DFT results

La3Te2S in P-3m1, neutral La interstitial, 24-atom cell; rev-vdW-DF2; electronic density of states near the Fermi level (within about 0.4 eV): 0.645 states/eV per atom